Task: estimate the r²SCAN result for perovskite praseodymium scandate.
Answer: mean Bader effective charge Q_B of Pr 2.19 e, mean Bader effective charge Q_B of Sc 2.07 e and mean Bader effective charge Q_B of O -1.42 e

Task: estimate the r²SCAN result for Na3RhH6 (Pnma).
Answer: m_e* 0.63 m0

Q: What does r²SCAN give for rhombohedral intermetallic Zr₂FeNi₃ (R3̄m)?
A: The real part ε_1 of the complex permittivity for 633 nm light is -2.6 and the imaginary part of the relative permittivity at 633 nm is 27.

Q: What does r2SCAN+rVV10 give for Ba2Sr3Sb3 (P63/mcm)?
A: The resistivity–mean free path product along the worst axis is 508 ×10⁻¹⁶ Ω m² and the spin polarisation of the current is -11 %.

Task: estimate the r²SCAN result for tetragonal intermetallic Ti₂In (I4/mmm).
Answer: electric field gradient (EFG) V_zz at titanium nuclei 1.69 ×10²¹ V/m², EFG asymmetry parameter η at the Ti site 0.35, absolute value of the nuclear quadrupole coupling constant of titanium 10.1 MHz, highest nuclear quadrupole resonance frequency of titanium 2.14 MHz, electric field gradient (EFG) V_zz at indium nuclei -7.80 ×10²¹ V/m² and EFG asymmetry parameter η at the In site 0.35

Q: What does r2SCAN+rVV10 give for triclinic C₁₃H₁₁BrF₃NO₄ (P1̄)?
A: The conduction-band effective mass at 20° from [11̄0] is 5.3 m0, the conduction-band effective mass at 12° from [110] is 12 m0 and the electron effective mass along a direction 9° from the reciprocal axis c* is 31 m0.

Task: estimate the r²SCAN result for tetragonal intermetallic YRhSn₃ (I4mm) (remark: elastically unstable).
Answer: ρ 7.48 g cm⁻³

Q: What does r2SCAN shifted to the HSE06 gap give for tetragonal Ca₈P₅Cl (I4̄)?
A: The n_⊥c (λ = 589 nm) is 3.01 and the refractive index for 589 nm light polarised parallel to the c-axis is 3.08.

Task: estimate the r2SCAN+rVV10 result for C4H6O6Zn (P21/c).
Answer: hole density-of-states effective mass 13 m0, effective valence band density of states (300 K) 1.2e+21 per cm³ and E(VB) − E(VB−1) 0.00 eV

Q: What does r²SCAN give for orthorhombic intermetallic LaPd₂Au₁₀ (Fmmm)?
A: The unscreened free-electron (Drude) plasma energy is 4.42 eV, the minimum unscreened plasma energy over polarizations is 3.52 eV, the plasmonic FOM (−Re ε/Im ε) at 633 nm is 0.28, the α_s (opaque sample) is 36 %, the visible light transmittance of a 10 nm film is 26 % and the spectral width of the indefinite-permittivity range is 0.00 eV.

Q: What does r²SCAN give for tetragonal LiCePO (P4/nmm)?
A: The formation energy from the elements is -2.14 eV per atom.

Task: estimate the HSE06 result for Ac2HfO2N2 (I4/mmm).
Answer: calculated lowest direct bandgap 2.17 eV, calculated band gap with SOC 1.97 eV and calculated smallest same-k valence-to-conduction gap with SOC 1.97 eV